gas-phase reaction [ZrH4]2 → 2 ZrH4 by a collision-limit estimate on ωB97M-V//PBE0-D3(BJ) (remark: not checked against measurements) => log10 k∞ (s⁻¹), upper bound, 200 °C -2.4, log10 k∞ (s⁻¹), upper bound, 300 °C 0.9, log10 k∞ (s⁻¹), upper bound, 400 °C 3.1
Zr in place of Al at the Σ = 9 (221) symmetric tilt grain boundary (tilt axis [1-10]) in CsCl-type NiAl, one solute atom per 0.74 nm² by r²SCAN (remark: not checked against measurements; the cut leaves faces that lie above the crystal's plain ones) => change in Griffith work of interfacial separation per solute atom (Rice-Wang, negative if embrittling), solute at the energetically preferred site on either fracture surface -0.04 eV, change in work of separation per unit area (solute at its most stable site on either fracture surface) -0.01 J m-2, E(solute at its most stable site on either fracture surface) − E(solute substituted in bulk NiAl) -1.20 eV